Computed values

| Crystal | Symmetry | Case | Method | Remark | Surface energy per unit area [J/m²] |
|---|---|---|---|---|---|
| Fe4Co3 | I4/mmm | (100) surface, 5.6 Å film | EAM (force field) | - | 1.9 |
| CuNi<sub>5</sub> (101) surface | P4/mmm | 4.8 Å film | rMS-RPBEl | doubtful: it includes the strain energy of another functional's geometry | 2.2 |
| YZrAs | I4/mmm | (100) surface, 6.1 Å film | r2SCAN+D3(BJ) | - | 1.7 |
| MnCo3Ga4 | P4/mmm | (110) surface, 9.9 Å film | PET-OMat-S (machine-learned potential) | - | 1.4 |
| Ir<sub>2</sub>TaTi (110) surface | P4/mmm | 6.1 Å film | DFT-PBEsol | - | 2.8 |
| Al<sub>4</sub>Ir<sub>2</sub>NiRu (110) surface | P4mm | 4.2 Å film | DFT-PBEsol | - | 2.4 |
| Cs<sub>3</sub>NaTe<sub>4</sub> (010) surface | Immm | 9.7 Å film | HISS+SOC | doubtful: it includes the strain energy of another functional's geometry | 0.3 |
| MoW (100) surface | P4/nmm | 4.4 Å film | DFT-PBEsol | - | 3.2 |
| Ba<sub>2</sub>PdSr<sub>3</sub> (100) surface | Immm | 4.4 Å film | r2SCAN+SOC | doubtful: it includes the strain energy of another functional's geometry | 0.5 |
| Ga3NP2 | Imm2 | (010) surface, 10.9 Å film | DFT-PBEsol | - | 0.9 |
| F<sub>6</sub>Li<sub>2</sub>Te (10-11) surface | P-31m | 9.6 Å film | DFT (LDA) | doubtful: it includes the strain energy of another functional's geometry | 0.5 |
| Hg2SiTe4 | I-42m | (101) surface, 16.7 Å film | PET-MAD-S 1.6 (machine-learned potential) | - | 0.2 |